DFT results

[HSE06] As2Se3 in C2/m, W_i, atoms exchanged with reservoirs of the pure elements (remark: a lower state may be missing; a hybrid suits this metal reservoir poorly; not checked against measurements): formation energy (EF = Eg/2) = 1.35 eV, thermodynamically stable charge state at EF = E_VBM + Eg/2 = 4 e, E_form at the VBM (q = +4) = -0.69 eV, E_form at the VBM (q = +2) = 0.36 eV, E_form at the VBM (q = 0) = 1.58 eV, E_form at the VBM (q = -2) = 3.54 eV
[HSE06] ferroelectric orthorhombic HfO2, Al_i, in the lowest-energy configuration along its migration path (remark: not checked against measurements): relaxation volume for q = +1, EF at the VBM = 11.3 Å3, V_rel (q = +1, EF = CBM) = 12.7 Å3